DFT results

formula; symmetry; functional; hole effective mass mh* harmonically averaged over directions [m_e]
barium bismuth sulfide Ba4Bi2S; C2/m; DFT-r2SCAN; 0.315